First-principles data

HoNiGa [No. 62] by DFT-r2SCAN => interband imaginary permittivity ε″ at 0.5 eV 82, interband imaginary permittivity ε″ at 0.75 eV 61, interband imaginary permittivity ε″ at 1 eV 37, interband imaginary permittivity ε″ at 1.25 eV 23, interband imaginary permittivity ε″ at 1.5 eV 20, interband imaginary permittivity ε″ at 2 eV 18
Sc5GaAl2 [No. 140] by DFT-r2SCAN => interband imaginary permittivity ε″ at 3 eV 9.4, interband imaginary permittivity ε″ at 5 eV 7.0
Co6RhIr [No. 187] by DFT-r2SCAN => interband imaginary permittivity ε″ at 3 eV 17, interband imaginary permittivity ε″ at 5 eV 6.1
BaAg3In4 [No. 123] by DFT-r2SCAN => interband imaginary permittivity ε″ at 0.5 eV 48, interband imaginary permittivity ε″ at 0.75 eV 41, interband imaginary permittivity ε″ at 1 eV 43, interband imaginary permittivity ε″ at 1.25 eV 40, interband imaginary permittivity ε″ at 1.5 eV 32, interband imaginary permittivity ε″ at 2 eV 9.4
ScPd2Ge3 [I4/mmm] by DFT-r2SCAN => interband imaginary permittivity ε″ at 0.5 eV 84, interband imaginary permittivity ε″ at 0.75 eV 38, interband imaginary permittivity ε″ at 1 eV 29, interband imaginary permittivity ε″ at 1.25 eV 34, interband imaginary permittivity ε″ at 1.5 eV 35, interband imaginary permittivity ε″ at 2 eV 25
SrPt3O4 [Pm-3n] by DFT-r2SCAN => interband imaginary permittivity ε″ at 0.5 eV 25, interband imaginary permittivity ε″ at 0.75 eV 13, interband imaginary permittivity ε″ at 1 eV 29, interband imaginary permittivity ε″ at 1.25 eV 11, interband imaginary permittivity ε″ at 1.5 eV 12, interband imaginary permittivity ε″ at 2 eV 12
SrMgZn2 [No. 194] by DFT-r2SCAN => interband imaginary permittivity ε″ at 3 eV 6.5, interband imaginary permittivity ε″ at 5 eV 3.5
Hf3NiBe2Al3 [No. 189] by DFT-r2SCAN => interband imaginary permittivity ε″ at 0.5 eV 27, interband imaginary permittivity ε″ at 0.75 eV 22, interband imaginary permittivity ε″ at 1 eV 20, interband imaginary permittivity ε″ at 1.25 eV 29, interband imaginary permittivity ε″ at 1.5 eV 30, interband imaginary permittivity ε″ at 2 eV 27
ScMgAg4 [No. 65] by DFT-r2SCAN => interband imaginary permittivity ε″ at 3 eV 12, interband imaginary permittivity ε″ at 5 eV 5.0
TiNiRhGa [No. 216] by DFT-r2SCAN => interband imaginary permittivity ε″ at 3 eV 23, interband imaginary permittivity ε″ at 5 eV 10
Ba3Pt7Ag2 [No. 166] by DFT-r2SCAN => interband imaginary permittivity ε″ at 0.5 eV 28, interband imaginary permittivity ε″ at 0.75 eV 18, interband imaginary permittivity ε″ at 1 eV 18, interband imaginary permittivity ε″ at 1.25 eV 21, interband imaginary permittivity ε″ at 1.5 eV 31, interband imaginary permittivity ε″ at 2 eV 25
ZrMnSb2 [P-3m1] by DFT-r2SCAN => interband imaginary permittivity ε″ at 0.5 eV 12, interband imaginary permittivity ε″ at 0.75 eV 14, interband imaginary permittivity ε″ at 1 eV 24, interband imaginary permittivity ε″ at 1.25 eV 20, interband imaginary permittivity ε″ at 1.5 eV 17, interband imaginary permittivity ε″ at 2 eV 16
CaHgSi [Cmcm] by DFT-r2SCAN => interband imaginary permittivity ε″ at 0.5 eV 16, interband imaginary permittivity ε″ at 0.75 eV 16, interband imaginary permittivity ε″ at 1 eV 13, interband imaginary permittivity ε″ at 1.25 eV 13, interband imaginary permittivity ε″ at 1.5 eV 13, interband imaginary permittivity ε″ at 2 eV 16
ZrPd12Sn3 [P4/mmm] by DFT-r2SCAN => interband imaginary permittivity ε″ at 3 eV 13, interband imaginary permittivity ε″ at 5 eV 6.9
PtAsS4 [No. 12] by r2SCAN+rVV10 => interband imaginary permittivity ε″ at 0.5 eV 0.12, interband imaginary permittivity ε″ at 0.75 eV 2.1, interband imaginary permittivity ε″ at 1 eV 3.5, interband imaginary permittivity ε″ at 1.25 eV 3.0, interband imaginary permittivity ε″ at 1.5 eV 5.8, interband imaginary permittivity ε″ at 2 eV 3.0
Sr2PtCuN [No. 123] by DFT-r2SCAN => interband imaginary permittivity ε″ at 3 eV 13, interband imaginary permittivity ε″ at 5 eV 3.8
CuIn [P6/mmm] by DFT-r2SCAN => interband imaginary permittivity ε″ at 0.5 eV 45, interband imaginary permittivity ε″ at 0.75 eV 35, interband imaginary permittivity ε″ at 1 eV 57, interband imaginary permittivity ε″ at 1.25 eV 36, interband imaginary permittivity ε″ at 1.5 eV 29, interband imaginary permittivity ε″ at 2 eV 23
VAlGe [No. 129] by DFT-r2SCAN => interband imaginary permittivity ε″ at 0.5 eV 28, interband imaginary permittivity ε″ at 0.75 eV 16, interband imaginary permittivity ε″ at 1 eV 14, interband imaginary permittivity ε″ at 1.25 eV 17, interband imaginary permittivity ε″ at 1.5 eV 17, interband imaginary permittivity ε″ at 2 eV 18
CuAu12Al6 [R-3] by DFT-r2SCAN => interband imaginary permittivity ε″ at 0.5 eV 156, interband imaginary permittivity ε″ at 0.75 eV 86, interband imaginary permittivity ε″ at 1 eV 51, interband imaginary permittivity ε″ at 1.25 eV 37, interband imaginary permittivity ε″ at 1.5 eV 28, interband imaginary permittivity ε″ at 2 eV 20
C11b HfPd2 by DFT-r2SCAN => interband imaginary permittivity ε″ at 3 eV 13, interband imaginary permittivity ε″ at 5 eV 14
Sc2ZnAs [No. 38] by DFT-r2SCAN => interband imaginary permittivity ε″ at 0.5 eV 58, interband imaginary permittivity ε″ at 0.75 eV 28, interband imaginary permittivity ε″ at 1 eV 15, interband imaginary permittivity ε″ at 1.25 eV 11, interband imaginary permittivity ε″ at 1.5 eV 11, interband imaginary permittivity ε″ at 2 eV 8.7
TaIrB [Pmma] by DFT-r2SCAN => interband imaginary permittivity ε″ at 3 eV 21, interband imaginary permittivity ε″ at 5 eV 13
YPt4Ga6 [No. 187] by DFT-r2SCAN => interband imaginary permittivity ε″ at 0.5 eV 68, interband imaginary permittivity ε″ at 0.75 eV 64, interband imaginary permittivity ε″ at 1 eV 41, interband imaginary permittivity ε″ at 1.25 eV 33, interband imaginary permittivity ε″ at 1.5 eV 31, interband imaginary permittivity ε″ at 2 eV 19
Ni2Au3Zn4 [No. 12] by DFT-r2SCAN => interband imaginary permittivity ε″ at 3 eV 13, interband imaginary permittivity ε″ at 5 eV 6.6
Ru2PdGa4 [No. 139] by DFT-r2SCAN => interband imaginary permittivity ε″ at 0.5 eV 63, interband imaginary permittivity ε″ at 0.75 eV 26, interband imaginary permittivity ε″ at 1 eV 22, interband imaginary permittivity ε″ at 1.25 eV 24, interband imaginary permittivity ε″ at 1.5 eV 17, interband imaginary permittivity ε″ at 2 eV 10
Y2Ni3IrP4 [P-4m2] by DFT-r2SCAN => interband imaginary permittivity ε″ at 3 eV 13, interband imaginary permittivity ε″ at 5 eV 8.7
Mg3InSn2 [No. 65] by DFT-r2SCAN => interband imaginary permittivity ε″ at 3 eV 14, interband imaginary permittivity ε″ at 5 eV 1.9
RuRh2Ga4 [No. 139] by DFT-r2SCAN => interband imaginary permittivity ε″ at 0.5 eV 33, interband imaginary permittivity ε″ at 0.75 eV 39, interband imaginary permittivity ε″ at 1 eV 40, interband imaginary permittivity ε″ at 1.25 eV 19, interband imaginary permittivity ε″ at 1.5 eV 21, interband imaginary permittivity ε″ at 2 eV 18
KIrCl6 [No. 216] by r2SCAN+rVV10 => interband imaginary permittivity ε″ at 3 eV 0.35, interband imaginary permittivity ε″ at 5 eV 1.5
TiNiP [P-62m] by DFT-r2SCAN => interband imaginary permittivity ε″ at 0.5 eV 29, interband imaginary permittivity ε″ at 0.75 eV 30, interband imaginary permittivity ε″ at 1 eV 28, interband imaginary permittivity ε″ at 1.25 eV 26, interband imaginary permittivity ε″ at 1.5 eV 21, interband imaginary permittivity ε″ at 2 eV 17
Hf2NbGe [No. 123] by DFT-r2SCAN => interband imaginary permittivity ε″ at 3 eV 20, interband imaginary permittivity ε″ at 5 eV 10
KPt2Pb2 [No. 12] by DFT-r2SCAN => interband imaginary permittivity ε″ at 3 eV 6.9, interband imaginary permittivity ε″ at 5 eV 5.1